{"formula": "Mo2WTa2Si3", "sg": "C2/c, No. 15", "case": "Hf_Ta, 1/8 substitution", "xc": "r2SCAN+SOC", "density of electronic states g(E) within roughly 0.4 eV on either side of the Fermi level [states/eV per atom]": 0.470}
{"formula": "Ca2MnPd9", "sg": "P4/mmm", "case": "neutral Pd vacancy (site 1 of 4), 24-atom cell", "xc": "SOGGA11", "density of electronic states g(E) within roughly 0.4 eV on either side of the Fermi level [states/eV per atom]": 0.821, "degree of spin polarisation around E_F [%]": 4.16, "M_tot per cell [μB]": 8.926, "max. atomic spin moment m_s [μB]": 3.836}
{"formula": "GaAg2PdF6", "sg": "P-1, No. 2", "xc": "hybrid DFT (HSE06)", "remark": "doubtful: the average over energy may be far from the value at the Fermi level itself, and can even change the other way", "density of electronic states g(E) within roughly 0.4 eV on either side of the Fermi level [states/eV per atom]": 0.247}
{"formula": "AuPt5Mg6", "sg": "P2/m, No. 10", "xc": "rVV10", "density of electronic states g(E) within roughly 0.4 eV on either side of the Fermi level [states/eV per atom]": 0.243}
{"formula": "Sc4Ir2CoNi", "sg": "C2/m", "xc": "DFT-PBEsol", "density of electronic states g(E) within roughly 0.4 eV on either side of the Fermi level [states/eV per atom]": 0.516}
{"formula": "χ-Co3W", "case": "Re_W, 1/6 substitution", "xc": "DFT-PBEsol", "density of electronic states g(E) within roughly 0.4 eV on either side of the Fermi level [states/eV per atom]": 0.868, "degree of spin polarisation around E_F [%]": -2.30, "M_tot per cell [μB]": 4.378, "max. atomic spin moment m_s [μB]": 0.303}
{"formula": "RhIr", "sg": "Pmmn, No. 59", "xc": "HSE12s", "density of electronic states g(E) within roughly 0.4 eV on either side of the Fermi level [states/eV per atom]": 0.813}
{"formula": "TiFe2Al", "sg": "P4/mmm", "case": "Cd substituting for Al, 25% Cd", "xc": "DFT (r2SCAN)", "remark": "doubtful", "density of electronic states g(E) within roughly 0.4 eV on either side of the Fermi level [states/eV per atom]": 0.753, "M_tot per cell [μB]": 12.04, "max. atomic spin moment m_s [μB]": 2.365}
{"formula": "Al3TiZr2", "sg": "P63/mmc, No. 194", "case": "neutral Va_Ti, 36 atoms per supercell", "xc": "LDA (VWN)", "remark": "doubtful: the average over energy may be far from the value at the Fermi level itself, and can even change the other way", "density of electronic states g(E) within roughly 0.4 eV on either side of the Fermi level [states/eV per atom]": 0.899}
{"formula": "Ge5Si5C2", "sg": "P1", "xc": "DFT-PBEsol", "density of electronic states g(E) within roughly 0.4 eV on either side of the Fermi level [states/eV per atom]": 0.181}
{"formula": "ZrFe2SrO6", "sg": "Pmn21, No. 31", "xc": "optPBE-vdW", "remark": "not the ground state", "density of electronic states g(E) within roughly 0.4 eV on either side of the Fermi level [states/eV per atom]": 0.600, "degree of spin polarisation around E_F [%]": -61.27, "max. atomic spin moment m_s [μB]": 2.607}
{"formula": "YbAgO2", "sg": "R-3m", "xc": "hybrid DFT (HSE06)", "density of electronic states g(E) within roughly 0.4 eV on either side of the Fermi level [states/eV per atom]": 0.638}
{"formula": "C14 Laves phase Co2Ta", "case": "As_Co (site 2 of 2), 1/24 substitution", "xc": "DFT (r2SCAN)", "density of electronic states g(E) within roughly 0.4 eV on either side of the Fermi level [states/eV per atom]": 1.167, "degree of spin polarisation around E_F [%]": -16.82, "M_tot per cell [μB]": 37.87, "max. atomic spin moment m_s [μB]": 1.701}
{"formula": "Ni4HfMg", "sg": "F-43m, No. 216", "xc": "HISS", "density of electronic states g(E) within roughly 0.4 eV on either side of the Fermi level [states/eV per atom]": 0.435}
{"formula": "CsCl-type InPd", "xc": "r2SCAN-L", "density of electronic states g(E) within roughly 0.4 eV on either side of the Fermi level [states/eV per atom]": 0.340}
{"formula": "Mo2ZrSe4Te2", "case": "neutral Va_Mo (next to 3 Se and 3 Te) in a sheet, 27 atoms per supercell", "xc": "DFT (r2SCAN)", "density of electronic states g(E) within roughly 0.4 eV on either side of the Fermi level [states/eV per atom]": 0.394}
{"formula": "Co3Ti5", "sg": "P4/mmm, No. 123", "xc": "DFT (r2SCAN)", "density of electronic states g(E) within roughly 0.4 eV on either side of the Fermi level [states/eV per atom]": 0.754, "degree of spin polarisation around E_F [%]": 18.77, "max. atomic spin moment m_s [μB]": 1.343}
{"formula": "PbAl7Ir4Ta4", "sg": "Fmm2, No. 42", "case": "pair in the close arrangement", "xc": "hybrid DFT (HSE06)", "density of electronic states g(E) within roughly 0.4 eV on either side of the Fermi level [states/eV per atom]": 0.251}
{"formula": "CuSc2Mg2", "sg": "I4/mmm, No. 139", "case": "neutral Va_Mg, 25 atoms per supercell", "xc": "DFT (r2SCAN)", "remark": "doubtful: the average over energy may be far from the value at the Fermi level itself, and can even change the other way", "density of electronic states g(E) within roughly 0.4 eV on either side of the Fermi level [states/eV per atom]": 0.763}
{"formula": "Pd3PtSr2Si4", "sg": "C222, No. 21", "case": "In_Pd (4-fold site), 1/9 substitution", "xc": "DFT (LDA)", "density of electronic states g(E) within roughly 0.4 eV on either side of the Fermi level [states/eV per atom]": 0.451}
{"formula": "AlCu2Ca", "sg": "R-3m, No. 166", "case": "neutral Cu_i, 32 atoms per supercell", "xc": "r2SCAN+D3(BJ)-ATM", "density of electronic states g(E) within roughly 0.4 eV on either side of the Fermi level [states/eV per atom]": 0.406}
{"formula": "Ti3Zr2N5", "sg": "Immm, No. 71", "case": "neutral Va_Ti (site 1 of 2), 50 atoms per supercell", "xc": "DFT (r2SCAN)", "density of electronic states g(E) within roughly 0.4 eV on either side of the Fermi level [states/eV per atom]": 0.378}
{"formula": "Al2V3Ti5N6", "sg": "P3m1, No. 156", "case": "Mn_V (site 1 of 3), Mn doping level: 11.1%", "xc": "TASK", "remark": "doubtful: the cells may be in different spin or electronic states, so their differences needn't come from the stated change", "density of electronic states g(E) within roughly 0.4 eV on either side of the Fermi level [states/eV per atom]": 0.428}
{"formula": "MoTi5", "sg": "P-1, No. 2", "xc": "DFT (r2SCAN)", "density of electronic states g(E) within roughly 0.4 eV on either side of the Fermi level [states/eV per atom]": 1.185}